DFT results

| Formula | Space group | Case | Method | Remark | Minimum phonon frequency over q-points commensurate with a small supercell at a compressive strain of 6% (excluding acoustic modes at Γ, imaginary given as negative) [THz] | Minimum phonon frequency over q-points commensurate with a small supercell at a compressive strain of 8% (excluding acoustic modes at Γ, imaginary given as negative) [THz] | Minimum phonon frequency over q-points commensurate with a small supercell at a compressive strain of 14% (excluding acoustic modes at Γ, imaginary given as negative) [THz] |
|---|---|---|---|---|---|---|---|
| Ru | Fm-3m | under [111] uniaxial compressive stress | r²SCAN | past the first instability in r2SCAN | -1.57 | -3.40 | -7.69 |